Computed values

## *MoO$_{2}$I$_{2}$ → *MoO$_{2}$I + *I on Mo(321) predosed with oxygen to 10.8 atoms nm⁻², surface cell area 1.11 nm²
rev-vdW-DF2 results
remark: the layer rearranges into a higher form than its reference, and a lower one may exist
length of the breaking Mo-I bond in the transition state: 4.04 angstrom
magnitude of the imaginary frequency at the transition state in the rigid-slab approximation: 34 1/cm
q$_{ads}$(TS), net Bader charge: -1.69 e
ZPE difference between transition state and initial state: -0.01 eV